Calculated properties

| Formula | Symmetry | Case | Method | Remark | Result |
|---|---|---|---|---|---|
| the transition state of the gas-phase silylation Mo(CH2CHCH2)Cp(CO)2 + SiH4 → Mo(CH2CHCH2)(SiH3)(CO)2 + CpH | - | singlet path | ωB97X-D3(BJ) | - | Mo-C distance (breaking bond) 2.21 Å; Mo-C Mayer bond order (breaking bond) 1.46; H-Si distance (breaking bond) 2.03 Å; H-Si Mayer bond order (breaking bond) 0.24; Mo-Si distance (forming bond) 2.58 Å; Mo-Si Mayer bond order (forming bond) 0.69 |
| isolated neutral Ne–Ge diatomic system | - | lowest electronic state found, relative to the separate atoms | scalar-relativistic LDA | not checked against measurements | interaction energy (1.6 Å apart) 2.794 eV; interaction energy (1.8 Å apart) 1.088 eV; interaction energy (2 Å apart) 0.355 eV; interaction energy (2.2 Å apart) 0.052 eV; interaction energy (2.4 Å apart) -0.059 eV; interaction energy (2.6 Å apart) -0.086 eV |
| surface reaction cyclo[CH₂CH₂CH₂CH₂CH](ads) → cyclo[CH₂CH₂CH₂CHCH](ads) + H(ads) on CoAl(110) with mixed Al/Co termination | - | - | r2SCAN+rVV10//rev-vdW-DF2 | the same calculation in rev-vdW-DF2 missed its lab check; the slab's lower magnetic state isn't used | activation barrier from the adsorbed reactant 0.04 eV |
| Cu in place of one Ta atom 4.0 Å below the Al-terminated Al3Ta(110) surface | - | - | rev-vdW-DF2 | - | height of Cu above the clean surface's top atoms -3.39 Å; displacement of Cu from the lattice site 0.58 Å; distance from Cu to the nearest Al 2.61 Å; Bader charge of Cu -0.90 e; largest displacement of a host atom 0.27 Å |
| HfO2 | Pca21 | interstitial Mg, in the lowest form on its migration path | HSE06 hybrid DFT | not checked against measurements | relaxation volume (charge +2, Fermi level at the valence band top) 16.3 Å³; relaxation volume (charge +2, Fermi level at the conduction band bottom) 19.1 Å³ |
| Pca21-phase Hf₀.₅Zr₀.₅O₂ doped with 3.12% Al and 3.12% Y (cation-site basis) and containing 1.56% compensating O vacancies (O-site basis) | - | stress-free, one quasi-random Hf15Zr15AlYO63 cell | r2SCAN meta-GGA | not checked against measurements | lattice constant a 5.273 Å; lattice constant b 5.060 Å; lattice constant c 5.095 Å |
| gas-phase dissociation RhCp(CO) → Rh(CO) + Cp | - | - | ωB97M-V//ωB97X-D3(BJ) | not checked against measurements; unsure, as CCSD(T) disagrees; a ground state's spin is unsure | bond dissociation energy at 0 K 2.84 eV |
| indium monophosphide | F4̄3m | (110) antiphase boundary, after sliding sideways from the ideal structure, under 2% tensile biaxial strain in the plane, repeated every 29 Å | TASK on r2SCAN geometries | not checked against measurements; a shift away from the gap comes only from the repetition | calculated band gap narrowing 0.430 eV; valence band edge relative to the perfect crystal's 0.434 eV; conduction band edge relative to the perfect crystal's 0.004 eV |
| gaseous Co(iPr-fmd)2 | - | iPr-fmd: N,N'-diisopropylformamidinato | ωB97M-V//PBE0-D3(BJ) | - | ground-state spin multiplicity 4 |
| monoclinic diarsenic triselenide | P2₁/c | Ge incorporated on the Se sublattice (GeSe), on the 4e site with 2 As neighbours at a mean 2.43 Å | r2SCAN+rVV10 | - | distance from the Ge atom to its nearest neighbour, Se (charge +2) 2.55 Å; displacement of the Ge atom from the lattice site (charge +2) 1.88 Å; distance from the Ge atom to its nearest neighbour, As (charge 0) 2.47 Å; displacement of the Ge atom from the lattice site (charge 0) 0.61 Å; distance from the Ge atom to its nearest neighbour, As (charge -1) 2.49 Å; displacement of the Ge atom from the lattice site (charge -1) 0.21 Å |
| gaseous ReO2F2 | - | name: difluorodioxorhenium | r2SCAN-D4//ωB97X-D3(BJ) | not checked against measurements | vertical ionization energy 9.93 eV; adiabatic ionization energy 9.10 eV; vertical electron affinity 1.74 eV; adiabatic electron affinity 2.45 eV; anion vertical detachment energy 3.21 eV |
| gaseous GeCl3(OiPr)⁻ | - | doublet, anion of: trichloro(isopropoxy)germane | ωB97X-D3(BJ) | - | zero-point energy 2.771 eV |